compound  space group  case  theory  remark  result
CaCdSe2  P3m1  -  DFT-r2SCAN  -  density 4.60 g/cm3; cohesive energy 3.49 eV/atom
NaSbO3  Pm-3m  (110) surface  DFT-r2SCAN  perhaps lowered by a distortion  surface energy per unit area 1.24 J/m²
BaZrN2  P4/nmm  -  DFT-r2SCAN  -  bulk modulus 108 GPa
Mn2Au2O5  C2/m  -  r2SCAN+U  -  volume 13.6 A^3/atom